DFT results

At the RPBE//rev-vdW-DF2 level, adsorbed CHNCH on Pt(111) (remark: the same calculation in rev-vdW-DF2 missed its lab check) shows a formation energy E_f with respect to gaseous CH4, NH3 and H2 of 3.98 eV.